low-density a-InGaZnO4 model with ρ = 5.24 g·cm⁻³, Ga atom (bonded to 5 O at 1.84 to 2.21 Å), defect-free, quenched sample 1; r²SCAN (remark: such values missed their lab check; a learned potential made the glass); ⁷¹Ga quadrupolar coupling constant C_Q -17.2 MHz; asymmetry parameter of the nuclear quadrupole interaction 0.74